Computed values

At the harmonic transition-state theory on rev-vdW-DF2 level, the elementary step MoCl5* → MoCl4* + Cl* on CH3-covered Mo(110) with 3.6 preadsorbed CH3 per nm² (periodic surface cell of 1.12 square nanometres) (remark: this method missed its lab check on clean surfaces' barriers; a bond is so stretched that an adsorbate may be little more than its pieces; an adsorbed state may be short-lived; it may split as it lands; the saddle has no imaginary mode on a rigid slab; the layer rearranges into a higher form than its reference, and a lower one may exist; may be too fast, as any rise to the separated fragments isn't counted) shows a log10 of the forward rate constant in s⁻¹ (200 °C) of 9.5, a log10 of the forward rate constant in s⁻¹ (300 °C) of 10.0 and a log10 of the forward rate constant in s⁻¹ (400 °C) of 10.4. According to PBE0-D3(BJ)//ωB97X-D3(BJ), gaseous Ge(OMe)2 (name: dimethoxogermanium) (remark: not checked against measurements) has a vertical ionization energy of 9.53 eV, an adiabatic ionization energy (the cation is rearranged) of 8.80 eV, an adiabatic electron affinity of 0.31 eV and an anion vertical detachment energy of 0.83 eV. At the harmonic transition-state theory on r²SCAN+rVV10//rev-vdW-DF2 level, the reaction Al(CH3)3* + ScCl3* → Al(CH3)3Cl* + ScCl2* on Al/Sc-terminated Al3Sc(111) (remark: the same calculation in rev-vdW-DF2 missed its lab check on barriers; an adsorbate has partly split; a lower minimum than the products' lies just after the saddle; only an estimate, as no saddle converged) shows a log10 of the backward rate constant in s⁻¹ (300 °C, per site at unit coverages) of 11.4. According to rev-vdW-DF2, AlH2I(a) → AlH2(a) + I(a) on IrAl(110)-Al/Ir (remark: this method missed its lab check; a bond is so stretched that an adsorbate may be little more than its pieces; the barrier may be far too high, as the path may not begin at the reactant's lowest pose; the saddle is mainly another motion than the bond's breaking) has an activation barrier from the adsorbed reactant of 0.68 eV. According to PBEsol, B atoms randomly occupying interstitial sites in aluminum (Al) (space group No. 225) (12.0 for every 100 atomic sites of the perfect crystal) has a density of 2.70 g/cm³ and a volume change from the perfect crystal with as many sites (uncertain by 0.5 points or more) of 7.4 %. At the PBE0-D3(BJ)//ωB97X-D3(BJ) level, gaseous MnMe (name: methylmanganese) (remark: the quintet is spin-contaminated, so the true gap may differ much; a ground state's spin is unsure) shows an electronic energy of the quintet relative to the septet of 0.15 eV. At the ωB97M(2)//PBE0-D3(BJ) level, the gas-phase reaction IrO2 → Ir + O2 (remark: the same calculation in ωB97M-V missed its lab check on main-group barriers; the saddle lies below the separated products; far from the other functionals) shows an activation enthalpy at 298 K (one step) of 491.4 kJ/mol. At the ωB97M-V/SMD//B3LYP-D4 level, Y-O bond breaking by HCl(aq) in Y2O3 modeled as an Y(OH)F(H2O)-OY(OH)2(H2O) cluster (microsolvated by 3 additional H2O, c(preassociated etchant) = 1 mol/L, entering ligand first adds to the metal center) (remark: this method missed its lab check; includes the metal's uptake of water; the metal may hold too few waters; forms with a further bridge, which can be much lower, were left out) shows a Gibbs energy of the reactant complex relative to the separated reactants (25 °C) of -120.3 kJ/mol, a Gibbs energy of the first transition state relative to the separated reactants (Y-Cl forms, 25 °C) of -106.7 kJ/mol, a Gibbs energy of the intermediate relative to the separated reactants (with the bond whole and a new group other than water on the metal, 25 °C) of -141.1 kJ/mol, a Gibbs energy of the second transition state relative to the separated reactants (Y-O breaks, 25 °C) of -90.5 kJ/mol and a Gibbs energy of the product complex relative to the separated reactants (25 °C) of -97.4 kJ/mol. At the ωB97M(2)//PBE0-D3(BJ) level, the gas-phase reaction ZrCl3(NSi2H6) → ZrCl3 + NSi2H6 (NSi2H6: disilylamido) (remark: not checked against measurements) shows a bond dissociation enthalpy at 298 K of 458.1 kJ/mol. At the CCSD(T) with measured sublimation enthalpies and rev-vdW-DF2's formation energy of the solid level, the reaction NbF5(g) + 2 SiCl4(g) + 13/2 H2(g) → NbSi2(s) + 8 HCl(g) + 5 HF(g) shows a reaction enthalpy at 298 K of 7.72 eV. At the RPBE + dilute-defect thermodynamics level, pentatungsten trisilicide (W5Si3) (space group No. 140) (0.2 atomic percent excess tungsten) (remark: the same calculation in r2SCAN missed its lab check on diffusion in compounds) shows an effective activation energy at 300 °C of diffusion by the W vacancy, formation plus migration (in the basal plane) of 4.72 eV and an effective activation energy at 300 °C of diffusion by the Si interstitial, formation plus migration (in the basal plane) of 6.50 eV. According to r²SCAN+rVV10, rock salt GaN with Li on 2.08% of the cation sites and Zr on 4.17% of the cation sites (stress-free, one quasi-random Ga45Zr2LiN48 cell) has an effective coordination number of Ga of 5.9, a mean bond length of Ga of 2.108 Å, an effective coordination number of Li of 6.0, a mean bond length of Li of 2.220 Å, an effective coordination number of Zr of 5.9 and a mean bond length of Zr of 2.173 Å.